DFT results

## 2D NbOBr2 (monolayer, NbOI2 prototype), uniform polarization reversal at fixed lattice, s is the path length over all atoms
r2SCAN+rVV10 results
remark: not checked against measurements
polar displacement of the metals along the metal-oxygen chain axis at s = 0.04 Å: 0.10 Å
polar displacement of the metals along the metal-oxygen chain axis at s = 0.08 Å: 0.08 Å
polar displacement of the metals along the metal-oxygen chain axis at s = 0.13 Å: 0.05 Å
polar displacement of the metals along the metal-oxygen chain axis at s = 0.2 Å: 0.01 Å
polar displacement of the metals along the metal-oxygen chain axis at s = 0.25 Å: 0.00 Å

## 2D NbOCl2 (monolayer, NbOI2 prototype), at +1% biaxial strain, uniform polarization reversal at fixed lattice, s is the path length over all atoms
r2SCAN+rVV10 results
remark: not checked against measurements
polar displacement of the metals along the metal-oxygen chain axis at s = 0.04 Å: 0.14 Å
polar displacement of the metals along the metal-oxygen chain axis at s = 0.11 Å: 0.11 Å
polar displacement of the metals along the metal-oxygen chain axis at s = 0.17 Å: 0.07 Å
polar displacement of the metals along the metal-oxygen chain axis at s = 0.25 Å: 0.02 Å
polar displacement of the metals along the metal-oxygen chain axis at s = 0.33 Å: 0.00 Å